Calculated properties

VNbAs2P2 [No. 8] by r²SCAN => B_0 143 GPa
ordered Ba0.25Sr0.75Mg [No. 229] by HSE06 => atomic volume 38.6 Å3/atom
BaMg6Al2 [No. 123] by OFR2 => atomic volume 24.5 Å3/atom
NaCa2AlS4 [I-42m] by HSE06 (remark: doubtful: it relaxed to a cell whose proportions differ from the given one's by over 8%) => elastic stiffness c13 32.47 GPa, elastic stiffness c33 24.45 GPa, elastic stiffness c44 15.04 GPa, Poisson's ratio (Voigt–Reuss–Hill average) 0.376, polycrystalline longitudinal sound velocity 4.367 km s⁻¹, shear sound speed (polycrystalline) 1.948 km s⁻¹